DFT results

Calculations on the Li adatom on Li-terminated L12 Al3Li(100) (lowest-energy surface reconstruction found within the (1×1) cell) with RPBE + transition-state theory with r²SCAN vibrations (remark: the same calculation in r2SCAN missed its lab check on pure metals' adatoms; this form of the face wouldn't be stable in equilibrium) yield a lg D_defect (D in cm²/s, 300 °C) of -3.8, a decimal logarithm of the thickness-weighted surface mass diffusivity δD in cm³/s at 100 °C in the stoichiometric crystal of -15.9, a decimal logarithm of the thickness-weighted surface mass diffusivity δD in cm³/s at 300 °C in the stoichiometric crystal of -13.8 and a decimal logarithm of the thickness-weighted surface mass diffusivity δD in cm³/s at 400 °C in the stoichiometric crystal of -13.3.